Ti<sub>2</sub>Nb<sub>8</sub>Te<sub>3</sub>Se<sub>13</sub> (space group P3m1) was studied in DFT (r2SCAN), where its formation energy per atom equals -1.04 eV per atom. In<sub>3</sub>Te<sub>4</sub>Br (space group Cc) was studied in r²SCAN+rVV10, where its compression modulus equals 20 GPa. Within DFT (r2SCAN), YCu<sub>3</sub>O<sub>6</sub> (space group Ia-3) is found to have a formation energy per atom of -1.25 eV per atom. Within DFT (r2SCAN), Ba<sub>2</sub>MoO<sub>4</sub> (space group Pnma) is found to have a mean atomic volume of 18.2 Å3/atom. Within DFT (r2SCAN), Sc2Fe (space group P-1) is found to have a D<sub>calc</sub> of 4.07 g/cm³, an energy relative to competing phases of 108 meV/atom, a cohesive energy of 4.21 eV per atom and a total density of states (TDOS) at E<sub>F</sub> of 0.64 per eV per atom. lanthanum sesquioxide (space group I-43d) was studied in DFT (r2SCAN), where its magnetic moment per atom equals 0.00 Bohr magnetons per atom. Within r²SCAN+rVV10, BaMgGeTe<sub>4</sub> (space group I-4) is found to have a G of 14 GPa and an E-modulus of 34 GPa. LaPd<sub>2</sub>VO<sub>6</sub> (space group P-1) was studied in DFT (r2SCAN), where its formation energy per atom equals -2.16 eV per atom.